DFT-PBEsol gives the band of the rock of AsH2 bonded to Ge (one mode per cell) at the reacting site after the step AsH3(g) → AsH2* + H* (at neighbouring atoms of two dimers in one row (bare Ge and bare Ge)) on bare Si(001)-2×1 (cell covering 2.4 square nanometres) (remark: not checked against measurements; the product may have lower forms) an infrared intensity (per cell, field normal to the surface) of 3.5 km/mol.

r2SCAN+rVV10 predicts that the band of the bend of OH bonded to Si (the highest in wavenumber of 3 such; one mode per cell) at the reacting site after the step O-H* + Si(nPr)(OMe)3 → O-Si(nPr)(OMe)2* + MeOH on alpha-cristobalite SiO2 (101) surface carrying 4.9 × 10¹⁴ single silanols/cm² (cell covering 1.6 square nanometres) (remark: not checked against measurements; the product may have lower forms) has an infrared intensity (per cell, field normal to the surface) of 7.4 km/mol.

DFT-PBEsol gives the band of the symmetric N-H stretch of weakly hydrogen-bonded NH2 bonded to Si (7 modes per cell) at the reacting site before the step N-H* + MoCl5 → N-MoCl4* + HCl on β-Si3N4(0001) with 6.0 NH2 and 6.0 NH per nm² (1.5 nm² cell) (remark: not checked against measurements) an infrared intensity (per cell, field normal to the surface) of 15 km/mol.

rev-vdW-DF2 gives the band of the symmetric C-H stretch of CH3 bonded to N (6 modes per cell) at the reacting site after the step O-H* + Hf(NMe2)4 → O-Hf(NMe2)3* + HNMe2 on (OH + H)/Ge(100)-(2×1) with one pair on every dimer and all pairs oriented alike along the row (cell covering 1.3 square nanometres) (remark: not checked against measurements; the product may have lower forms) an infrared intensity (per cell, field normal to the surface) of 140 km/mol.